Calculated properties

Within r2SCAN+rVV10, monoclinic IrPtSnSiSb (space group P2_1) is found to have a mass per unit volume of 11.33 g/cc and an E_compound − E_competing phases of 46 meV/atom.
Within r2SCAN, triclinic Ba3La2Sb4 (space group P-1) is found to have a mass per unit volume of 5.66 g/cc, an E_compound − E_competing phases of 31 meV/atom and a cohesion energy of 4.08 eV per atom.
orthorhombic HfMnB4 (space group Cmmm) was studied in r2SCAN, where its mass per unit volume equals 8.74 g/cc, its E_compound − E_competing phases equals 34 meV/atom, its cohesion energy equals 6.40 eV per atom and its total DOS at the Fermi energy equals 0.24 per eV per atom.
monoclinic Mn2VTe5 (space group C2/c) was studied in r2SCAN+rVV10, where its mass per unit volume equals 6.43 g/cc, its E_compound − E_competing phases equals 54 meV/atom, its cohesion energy equals 3.49 eV per atom and its total DOS at the Fermi energy equals 0.29 per eV per atom.
Within r2SCAN+rVV10, triclinic PtSeO5 (space group P-1) is found to have a mass per unit volume of 6.48 g/cc, an E_compound − E_competing phases of 73 meV/atom and a cohesion energy of 3.86 eV per atom.
Within r2SCAN, KCuCl2F (space group P-1) is found to have a mass per unit volume of 2.91 g/cc and a cohesion energy of 3.34 eV per atom.
Within r2SCAN+rVV10, trigonal Y2PtGeRu2O12 (space group P312) is found to have a mass per unit volume of 6.43 g/cc, an E_compound − E_competing phases of 34 meV/atom and a cohesion energy of 5.67 eV per atom.
trigonal LaMgSi2 (space group P-3m1) was studied in r2SCAN, where its mass per unit volume equals 3.87 g/cc, its E_compound − E_competing phases equals 150 meV/atom, its cohesion energy equals 4.22 eV per atom and its total DOS at the Fermi energy equals 0.33 per eV per atom.
orthorhombic CrCl2 (space group Cmc2_1) was studied in r2SCAN+rVV10, where its mass per unit volume equals 3.03 g/cc and its cohesion energy equals 3.57 eV per atom. In experiments on CrCl2 (Pnnm), the density is 2.9 g/cm³ (298 K) and the cohesive energy is 3.58 eV per atom (heats of formation).
orthorhombic Nd2PdPb (space group Pmn2_1) was studied in r2SCAN, where its mass per unit volume equals 8.88 g/cc, its E_compound − E_competing phases equals 66 meV/atom and its total DOS at the Fermi energy equals 0.30 per eV per atom.
Within r2SCAN, monoclinic Na2W4O13 (space group C2/m) is found to have a mass per unit volume of 6.31 g/cc, an E_compound − E_competing phases of -2 meV/atom and a cohesion energy of 6.05 eV per atom.
Within r2SCAN, trigonal GaTi3N4 (space group P3m1) is found to have a mass per unit volume of 5.47 g/cc, an E_compound − E_competing phases of 126 meV/atom, a cohesion energy of 6.00 eV per atom and a total DOS at the Fermi energy of 0.31 per eV per atom.
beta-PbO2 (space group P42/mnm) was studied in r2SCAN, where its mass per unit volume equals 9.39 g/cc, its E_compound − E_competing phases equals -45 meV/atom, its cohesion energy equals 3.80 eV per atom and its total DOS at the Fermi energy equals 0.04 per eV per atom. Experimentally, it has a density of 9.4 g/cm³ (298 K) and a cohesive energy of 3.34 eV per atom (heats of formation).
hexagonal CoRh2 (space group P6_3/mmc) was studied in r2SCAN, where its mass per unit volume equals 11.28 g/cc, its E_compound − E_competing phases equals 32 meV/atom, its cohesion energy equals 5.19 eV per atom and its total DOS at the Fermi energy equals 0.81 per eV per atom.
monoclinic Y8MnFe4Sc2GaO24 (space group P2_1/c) was studied in r2SCAN, where its mass per unit volume equals 5.55 g/cc, its E_compound − E_competing phases equals 18 meV/atom and its cohesion energy equals 6.46 eV per atom.
Within r2SCAN+U, orthorhombic NiAl2O5 (space group Pnnm) is found to have a mass per unit volume of 3.41 g/cc and an E_compound − E_competing phases of 179 meV/atom.